Calculated properties

According to HSE06 on r²SCAN geometries, an O atom (of a hydroxyl; neighbours Ga at 1.92 Å (which has 4 O), Zn at 2.17 Å (4 O), In at 2.19 Å (6 O); H at 0.989 Å; 0.99 Å from the defect) at interstitial H (charge +1; as a hydroxyl; nearest metals Ga at 2.4 Å, Zn at 2.6 Å, Ga at 2.6 Å, In at 2.7 Å and In at 2.7 Å) in amorphous InGaZnO4 (cooled at 270 K/ps) (remark: such values missed their lab check; a learned potential made the glass) has a ¹⁷O C_Q of -4.38 MHz and an electric-field-gradient (EFG) asymmetry η of 0.61.